Simulation summary

Pb2TmPaS6 (space group R3) | r²SCAN+rVV10 shifted to the HSE06 gap | refractive index for 589 nm light polarised normal to the c axis 2.89 | index of refraction along c at a wavelength of 589 nm 2.79